| Crystal | Symmetry | System | Method | Result |
|---|---|---|---|---|
| Nb₅Sn | C2/m | Al replacing Sn (AlSn), 1 out of 4 | r²SCAN | substitutional energy -0.05 eV |
| ScO | R3̄m | (101̄0) surface plane, 9.5 Å slab | LDA | calculated band gap Eg 0.00 eV |
| PdV₂S₂Se₄ | C2/m | neutral vanadium vacancy defect (Va_{V}), supercell size: 27 atoms, reference: pure elements | r2SCAN+rVV10 | E_f 4.66 eV |
| Tl₂HfSe₃ | P2₁/m | atomically thin sheet, 1 layer thick | r2SCAN+rVV10 | cleavage energy Ecl 0.50 J/m2 |